First-principles data

Formula	System	Method	Result
isolated neutral Ca–Cs diatomic system	lowest electronic state found, spin-unrestricted	scalar-relativistic r2SCAN	expectation value of S² (3.25 Å apart) 0.93; expectation value of S² (3.5 Å apart) 0.94; expectation value of S² (3.75 Å apart) 0.80; expectation value of S² (4 Å apart) 0.80
an isolated pair of neutral Ne and K atoms	lowest electronic state found, spin-unrestricted	scalar-relativistic r2SCAN	expectation value of S² (0.125 Å apart) 0.75; expectation value of S² (0.15 Å apart) 0.75; expectation value of S² (0.2 Å apart) 0.75; expectation value of S² (0.25 Å apart) 0.75; expectation value of S² (0.3 Å apart) 0.79; expectation value of S² (0.35 Å apart) 0.80
an isolated pair of neutral Mn and Mo atoms	lowest electronic state found, spin-unrestricted	scalar-relativistic r2SCAN	expectation value of S² (2 Å apart) 3.87; expectation value of S² (2.2 Å apart) 4.61
isolated neutral H–K diatomic system	lowest electronic state found, spin-unrestricted	scalar-relativistic r2SCAN	expectation value of S² (0.05 Å apart) 0.00; expectation value of S² (0.07 Å apart) 0.00; expectation value of S² (0.1 Å apart) 0.23; expectation value of S² (0.125 Å apart) 0.40; expectation value of S² (0.15 Å apart) 0.57; expectation value of S² (0.2 Å apart) 2.00
isolated neutral He–Os diatomic system	lowest electronic state found, spin-unrestricted	scalar-relativistic r2SCAN	expectation value of S² (2.4 Å apart) 6.01; expectation value of S² (2.6 Å apart) 6.02; expectation value of S² (2.8 Å apart) 6.02; expectation value of S² (3 Å apart) 6.02
isolated neutral O–Ar diatomic system	lowest electronic state found, spin-unrestricted	scalar-relativistic r2SCAN	expectation value of S² (2.4 Å apart) 2.01; expectation value of S² (2.6 Å apart) 2.01; expectation value of S² (2.8 Å apart) 2.01
isolated neutral H–Ru diatomic system	lowest electronic state found, spin-unrestricted	scalar-relativistic r2SCAN	expectation value of S² (1.2 Å apart) 3.76; expectation value of S² (1.3 Å apart) 3.76
isolated neutral Ca–Hf diatomic system	lowest electronic state found, spin-unrestricted	scalar-relativistic r2SCAN	expectation value of S² (0.7 Å apart) 2.01; expectation value of S² (0.8 Å apart) 2.02; expectation value of S² (0.9 Å apart) 2.01; expectation value of S² (1 Å apart) 0.00; expectation value of S² (1.1 Å apart) 2.00; expectation value of S² (1.2 Å apart) 6.01
isolated neutral Ti–Xe diatomic system	lowest electronic state found, spin-unrestricted	scalar-relativistic r2SCAN	expectation value of S² (1.2 Å apart) 6.07; expectation value of S² (1.3 Å apart) 6.02; expectation value of S² (1.4 Å apart) 6.03; expectation value of S² (1.5 Å apart) 6.02; expectation value of S² (1.6 Å apart) 2.28; expectation value of S² (1.8 Å apart) 6.01
isolated neutral C–Nb diatomic system	lowest electronic state found, spin-unrestricted	scalar-relativistic r2SCAN	expectation value of S² (1.5 Å apart) 1.00
isolated neutral Si–I diatomic system	lowest electronic state found, spin-unrestricted	scalar-relativistic r2SCAN	expectation value of S² (2 Å apart) 0.76; expectation value of S² (2.2 Å apart) 0.76
isolated neutral Ru–Sb diatomic system	lowest electronic state found, spin-unrestricted	scalar-relativistic r2SCAN	expectation value of S² (0.35 Å apart) 0.77; expectation value of S² (0.4 Å apart) 3.78; expectation value of S² (0.45 Å apart) 3.77; expectation value of S² (0.5 Å apart) 8.76; expectation value of S² (0.6 Å apart) 3.76; expectation value of S² (0.7 Å apart) 0.76
isolated neutral Tc–I diatomic system	lowest electronic state found, spin-unrestricted	scalar-relativistic r2SCAN	expectation value of S² (2.4 Å apart) 12.01
isolated neutral Zr–Tc diatomic system	lowest electronic state found, spin-unrestricted	scalar-relativistic r2SCAN	expectation value of S² (0.3 Å apart) 0.76; expectation value of S² (0.35 Å apart) 0.76; expectation value of S² (0.4 Å apart) 1.75; expectation value of S² (0.45 Å apart) 1.50; expectation value of S² (0.5 Å apart) 0.76; expectation value of S² (0.6 Å apart) 0.76
isolated neutral H–Zn diatomic system	lowest electronic state found, spin-unrestricted	scalar-relativistic r2SCAN	expectation value of S² (1.2 Å apart) 0.76; expectation value of S² (1.3 Å apart) 0.76; expectation value of S² (1.4 Å apart) 0.76
isolated neutral Co–Br diatomic system	lowest electronic state found, spin-unrestricted	scalar-relativistic r2SCAN	expectation value of S² (1.2 Å apart) 2.01; expectation value of S² (1.3 Å apart) 2.01; expectation value of S² (1.4 Å apart) 2.01; expectation value of S² (1.5 Å apart) 2.01; expectation value of S² (1.6 Å apart) 2.01; expectation value of S² (1.8 Å apart) 2.01
isolated neutral V–Cs diatomic system	lowest electronic state found, spin-unrestricted	scalar-relativistic r2SCAN	expectation value of S² (0.3 Å apart) 0.00; expectation value of S² (0.35 Å apart) 2.01; expectation value of S² (0.4 Å apart) 6.01; expectation value of S² (0.45 Å apart) 2.04; expectation value of S² (0.5 Å apart) 2.01; expectation value of S² (0.6 Å apart) 2.01
isolated neutral Ar–Se diatomic system	lowest electronic state found, spin-unrestricted	scalar-relativistic r2SCAN	expectation value of S² (1.8 Å apart) 0.00; expectation value of S² (2 Å apart) 0.00; expectation value of S² (2.2 Å apart) 0.00; expectation value of S² (2.4 Å apart) 2.01; expectation value of S² (2.6 Å apart) 2.01; expectation value of S² (2.8 Å apart) 2.01
isolated neutral S–Hg diatomic system	lowest electronic state found, spin-unrestricted	scalar-relativistic r2SCAN	expectation value of S² (2.2 Å apart) 0.00; expectation value of S² (2.4 Å apart) 2.02
isolated neutral Ru–Pt diatomic system	lowest electronic state found, spin-unrestricted	scalar-relativistic r2SCAN	expectation value of S² (0.4 Å apart) 6.03; expectation value of S² (0.45 Å apart) 2.62; expectation value of S² (0.5 Å apart) 2.02; expectation value of S² (0.6 Å apart) 6.00; expectation value of S² (0.7 Å apart) 2.36; expectation value of S² (0.8 Å apart) 2.07
isolated neutral I–Tl diatomic system	lowest electronic state found, spin-unrestricted	scalar-relativistic r2SCAN	expectation value of S² (0.9 Å apart) 0.01; expectation value of S² (1 Å apart) 0.00; expectation value of S² (1.1 Å apart) 0.00; expectation value of S² (1.2 Å apart) 0.00; expectation value of S² (1.3 Å apart) 0.00; expectation value of S² (1.4 Å apart) 0.00
an isolated pair of neutral Rb and Tl atoms	lowest electronic state found, spin-unrestricted	scalar-relativistic r2SCAN	expectation value of S² (2.4 Å apart) 2.01; expectation value of S² (2.6 Å apart) 2.01; expectation value of S² (2.8 Å apart) 2.01; expectation value of S² (3 Å apart) 2.01
isolated neutral B–Ni diatomic system	lowest electronic state found, spin-unrestricted	scalar-relativistic r2SCAN	expectation value of S² (0.8 Å apart) 0.76; expectation value of S² (0.9 Å apart) 0.76; expectation value of S² (1 Å apart) 0.76; expectation value of S² (1.1 Å apart) 0.76; expectation value of S² (1.2 Å apart) 0.76; expectation value of S² (1.3 Å apart) 0.76
an isolated pair of neutral Se and Ag atoms	lowest electronic state found, spin-unrestricted	scalar-relativistic r2SCAN	expectation value of S² (2.2 Å apart) 0.76
an isolated pair of neutral Cu and Br atoms	lowest electronic state found, spin-unrestricted	scalar-relativistic r2SCAN	expectation value of S² (0.6 Å apart) 0.00; expectation value of S² (0.7 Å apart) 2.01; expectation value of S² (0.8 Å apart) 0.00; expectation value of S² (0.9 Å apart) 0.00; expectation value of S² (1 Å apart) 0.00; expectation value of S² (1.1 Å apart) 0.00
an isolated pair of neutral Hg and Tl atoms	lowest electronic state found, spin-unrestricted	scalar-relativistic r2SCAN	expectation value of S² (1 Å apart) 0.75; expectation value of S² (1.1 Å apart) 0.76; expectation value of S² (1.2 Å apart) 0.76; expectation value of S² (1.3 Å apart) 3.76; expectation value of S² (1.4 Å apart) 3.76; expectation value of S² (1.5 Å apart) 3.76
an isolated pair of neutral B and Cr atoms	lowest electronic state found, spin-unrestricted	scalar-relativistic r2SCAN	expectation value of S² (1.4 Å apart) 3.86; expectation value of S² (1.5 Å apart) 3.97; expectation value of S² (1.6 Å apart) 8.93
isolated neutral Ne–Mn diatomic system	lowest electronic state found, spin-unrestricted	scalar-relativistic r2SCAN	expectation value of S² (1.5 Å apart) 8.81; expectation value of S² (1.6 Å apart) 8.80; expectation value of S² (1.8 Å apart) 8.80; expectation value of S² (2 Å apart) 8.79; expectation value of S² (2.2 Å apart) 8.78; expectation value of S² (2.4 Å apart) 8.78
isolated neutral Na–Cs diatomic system	lowest electronic state found, spin-unrestricted	scalar-relativistic r2SCAN	expectation value of S² (1.2 Å apart) 0.00; expectation value of S² (1.3 Å apart) 0.00; expectation value of S² (1.4 Å apart) 0.00; expectation value of S² (1.5 Å apart) 0.00; expectation value of S² (1.6 Å apart) 0.00; expectation value of S² (1.8 Å apart) 0.00
isolated neutral Kr–In diatomic system	lowest electronic state found, spin-unrestricted	scalar-relativistic r2SCAN	expectation value of S² (3.5 Å apart) 0.76
an isolated pair of neutral S and Os atoms	lowest electronic state found, spin-unrestricted	scalar-relativistic r2SCAN	expectation value of S² (0.3 Å apart) 2.01; expectation value of S² (0.35 Å apart) 2.01; expectation value of S² (0.4 Å apart) 2.01; expectation value of S² (0.45 Å apart) 2.01; expectation value of S² (0.5 Å apart) 2.01; expectation value of S² (0.6 Å apart) 2.01
isolated neutral Cd–Pt diatomic system	lowest electronic state found, spin-unrestricted	scalar-relativistic r2SCAN	expectation value of S² (1.5 Å apart) 0.00; expectation value of S² (1.6 Å apart) 0.00; expectation value of S² (1.8 Å apart) 0.00; expectation value of S² (2 Å apart) 0.00; expectation value of S² (2.2 Å apart) 0.12; expectation value of S² (2.4 Å apart) 0.47